According to GGA-PBEsol, the (001) surface of Gd2S3 in Pnma (7.5 Å film) has a maximum local spin moment of 6.922 Bohr magnetons. At the HSE level, a (100)-oriented film of CaAgCuSi2 (about 8 Å thick) shows a DOS within ~0.2 eV of EF of 0.257 states/eV per atom. According to GGA-PBEsol, a (0 0 1)-oriented HfTaGe surface in I4/mmm (14.6 Å film) has a work function Φ of 3.32 eV. According to vdW-DF2, the neutral point defect Cr_In in a sheet of InCrS3 (20-atom cell, from the pure elements) (remark: doubtful: it includes the strain energy of another functional's geometry) has a formation energy of -0.27 eV. According to r2SCAN+D3(BJ)-ATM, the neutral point defect V_Al in Cu2InAlO4 in Pmma (32-atom cell, from the pure elements) (remark: doubtful: it includes the strain energy of another functional's geometry) has a formation energy of 9.87 eV. At the r2SCAN+SOC level, the point defect Na_Nb (site 2 of 2) in distorted 1T-NbTe2 (1 in 9) (remark: doubtful: it includes the strain energy of another functional's geometry) shows a substitution energy E_sub of 1.58 eV. At the HISS level, a (001)-oriented film of Au2Cu (about 11 Å thick, with Pd for the outermost Au) shows a DOS within ~0.2 eV of EF of 0.255 states/eV per atom. According to r2SCAN+D3(BJ), a free-standing 2D crystal of HfTiS2Se2 in C2/m (1 layer) has a valence band maximum below the vacuum level of 5.85 eV. According to DFT-LDA, Au3Sn2Bi in P21/m (remark: doubtful: it includes the strain energy of another functional's geometry) has a formation energy of 0.01 eV atom⁻¹. At the HSE level, a neutral Ti vacancy in Ti2CrMoC4 in P-1 (32-atom cell) shows a DOS within ~0.4 eV of EF of 0.196 states/eV per atom, a degree of spin polarisation around EF of 1.60 %, a total spin moment per cell of 0.454 Bohr magnetons and a maximum local spin moment of 2.241 Bohr magnetons. According to HSE, a (0 0 1)-oriented ScAgTe2 surface in P-421m (13.7 Å film) has a specific surface energy of 0.29 J/m^2. At the r²SCAN level, a (11-20)-oriented Ti4GaC2As surface in P-6m2 (7.7 Å film) shows a ⟨dNN⟩ of 2.188 Å, a film thickness (nucleus to nucleus) of 7.220 Å and a closest atom–atom distance of 1.996 Å. According to r²SCAN, Al4Sb3P in P-43m has a birefringence (ne − no) of 0.000. At the PET-MAD-S 1.6+D3(BJ) (machine-learned potential) level, Sb6S4Te5 in Cm shows an average volume per atom of 29.4 Å³ per atom. According to sX-LDA, a (1 1 0)-oriented TlCuHfS3 surface in Cmcm (10.6 Å film) has a calculated energy band gap of 1.71 eV. At the GGA-PBEsol level, CuCo3Al2 in P4/mmm shows a stiffness matrix element C13 of 156.7 GPa, a stiffness matrix element C33 of 278.8 GPa, a stiffness matrix element C44 of 155.8 GPa, a maximum local spin moment of 0.498 Bohr magnetons, a Poisson's ratio νH in the Hill approximation of 0.270 and a speed of sound (longitudinal, polycrystalline) of 6.787 km s⁻¹. At the DFT-LDA level, a free-standing 2D crystal of Ti2Sn3SSe9 in Cm (1 layer) (remark: doubtful) shows a work function Φ of 5.97 eV. According to r²SCAN, Fe substituting for In in Pd3In in Pm-3m (1 in 8) has a DOS within ~0.4 eV of EF of 0.704 states/eV per atom, a degree of spin polarisation around EF of -4.04 %, a total spin moment per cell of 4.71 Bohr magnetons and a maximum local spin moment of 3.625 Bohr magnetons. At the PBEsol+D3 level, CuSO4 in P21/m (remark: not the ground state) shows a net spin moment of 0.17 Bohr magnetons per atom. According to HISS, TiRh2Ni in P4/mmm has a DOS within ~0.4 eV of EF of 0.559 states/eV per atom. At the HSE level, the neutral point defect Y_Mg (site 2 of 2) in Mg6YTi in P4/mmm (32-atom cell, from the pure elements) (remark: doubtful: it includes the strain energy of another functional's geometry) shows a formation energy of 0.31 eV. According to HSE, a (1 0 0)-oriented UBC surface in Cmcm (7.2 Å film) has a calculated energy band gap of 0.00 eV. At the r²SCAN level, the point defect Ni_Pt in pyrite-type PtP2 in Pa-3 (1 in 8) shows a substitution energy E_sub of 1.38 eV. According to TM, Co5Ag2Cu in P3m1 has a DOS within ~0.4 eV of EF of 0.749 states/eV per atom, a degree of spin polarisation around EF of -59.20 % and a maximum local spin moment of 1.812 Bohr magnetons. At the HSE level, the (11-20) surface of Mg2CdHgSe4 in P3m1 (4.3 Å film) shows a specific surface energy of 0.27 J/m^2. At the rev-vdW-DF2 level, a sheet of LuInI6 in C2 (1 layer) shows a calculated energy band gap of 1.65 eV. According to GGA-PBEsol, the point defect Cu_Zn (site 1 of 3) in Mg2Zn3Se2Te3 in Cm (1 in 9) has a substitution energy E_sub of 1.05 eV. According to SOGGA, a (11-20) film of SrSn2Ge2 (about 10 Å thick (on the ordered crystal's own axes), with Pb for the outermost Sn) has a work function Φ of 3.67 eV. At the PBEsol+SOC level, MnFeCu2Te4 in P-42m (remark: not the ground state) shows a net spin moment of 0.64 Bohr magnetons per atom. According to GGA-PBEsol, a neutral B interstitial in Y6C3Se2 in C2/m (33-atom cell, from the pure elements) has a formation energy of 0.91 eV. According to SG4, Mg4Pd3Cu in C2/m has a DOS within ~0.4 eV of EF of 0.368 states/eV per atom. According to SevenNet-0+D3(BJ) (machine-learned potential), BaYNO in Pca21 (remark: without LO-TO splitting) has a highest Γ-point phonon frequency of 601 1/cm.